r2SCAN meta-GGA gives PdRuF5 (space group P-1, #2) a density of states at the Fermi energy of 0.21 per eV per atom.

r2SCAN meta-GGA gives Ba6Ru2ON6 (space group R-3, #148) a density of states at the Fermi energy of 0.33 per eV per atom.

r2SCAN meta-GGA gives Ca2Pd2Ge3 (space group Cmcm) a density of states at the Fermi energy of 0.30 per eV per atom.

r2SCAN meta-GGA predicts that Ce3Ni13B2 (space group P6/mmm, #191) has a density of states at the Fermi energy of 0.89 per eV per atom.

r²SCAN+rVV10 predicts that Ba3Sn2Sb4 (space group C2/m) has a density of states at the Fermi energy of 0.21 per eV per atom.

r2SCAN meta-GGA gives C15 NbCo2 (space group Fd-3m) a density of states at the Fermi energy of 0.69 per eV per atom.

r2SCAN meta-GGA gives Ba2AgAu3Al4 (space group P-4m2, #115) a density of states at the Fermi energy of 0.58 per eV per atom.

r2SCAN meta-GGA gives AgGa5Al6 (space group C2/m, #12) a density of states at the Fermi energy of 0.35 per eV per atom.

r2SCAN meta-GGA predicts that La3MgIn12 (space group P4/mmm, #123) has a density of states at the Fermi energy of 0.43 per eV per atom.

r²SCAN+rVV10 gives NbSe2 (space group R-3m) a density of states at the Fermi energy of 0.64 per eV per atom.

r2SCAN meta-GGA predicts that La7Ge3 (space group P63mc, #186) has a density of states at the Fermi energy of 0.45 per eV per atom.

r2SCAN meta-GGA predicts that MgRu4Si3 (space group P4/mmm, #123) has a density of states at the Fermi energy of 0.41 per eV per atom.

r2SCAN meta-GGA predicts that NiGa (space group C2/m, #12) has a density of states at the Fermi energy of 0.42 per eV per atom.

r²SCAN+rVV10 predicts that FeTaSe4 (space group Pmn21, #31) has a density of states at the Fermi energy of 0.18 per eV per atom.

r2SCAN meta-GGA predicts that Mn5Ga (space group Cmmm) has a density of states at the Fermi energy of 0.51 per eV per atom.

r2SCAN meta-GGA predicts that BiTiGeO6 (space group P-31c, #163) has a density of states at the Fermi energy of 0.28 per eV per atom.

r2SCAN meta-GGA predicts that TiRhPtAu (space group I-4m2, #119) has a density of states at the Fermi energy of 0.49 per eV per atom.

r2SCAN meta-GGA gives Ti2Fe3Si (space group P63/mmc, #194) a density of states at the Fermi energy of 0.36 per eV per atom.

r²SCAN+rVV10 predicts that Ag3PbCl8 (space group Cm, #8) has a density of states at the Fermi energy of 0.37 per eV per atom.

r²SCAN+rVV10 predicts that La5S7 (space group C2/m, #12) has a density of states at the Fermi energy of 0.15 per eV per atom.

r2SCAN meta-GGA predicts that Ce4Mo4Al7C3 (space group P-1, #2) has a density of states at the Fermi energy of 0.76 per eV per atom.

r2SCAN meta-GGA predicts that Ta2V11 (space group R-3m, #166) has a density of states at the Fermi energy of 0.85 per eV per atom.

r2SCAN meta-GGA gives La5Au4Zn (space group P4/mmm) a density of states at the Fermi energy of 0.78 per eV per atom.

r2SCAN meta-GGA gives Y3Cu4Zn2 (space group C2/m, #12) a density of states at the Fermi energy of 0.75 per eV per atom.

r2SCAN meta-GGA gives Co4Al5Si (space group C2/m) a density of states at the Fermi energy of 0.54 per eV per atom.

r2SCAN meta-GGA gives Li3CeU2S6 (space group C2/m, #12) a density of states at the Fermi energy of 0.12 per eV per atom.

r2SCAN meta-GGA predicts that Zr3Rh2PdIn2Al (space group Amm2, #38) has a density of states at the Fermi energy of 0.47 per eV per atom.

r2SCAN meta-GGA predicts that BaSc4In5 (space group P4/mmm, #123) has a density of states at the Fermi energy of 0.63 per eV per atom.

r2SCAN meta-GGA predicts that W2Mn3Fe (space group R-3m, #166) has a density of states at the Fermi energy of 0.73 per eV per atom.

r2SCAN meta-GGA gives NbNi5Ga4 (space group P4/mmm, #123) a density of states at the Fermi energy of 0.54 per eV per atom.

r2SCAN meta-GGA predicts that Na5TeO6 (space group C2/m) has a density of states at the Fermi energy of 0.55 per eV per atom.

r2SCAN meta-GGA predicts that Y4RhIr2 (space group R-3m, #166) has a density of states at the Fermi energy of 0.43 per eV per atom.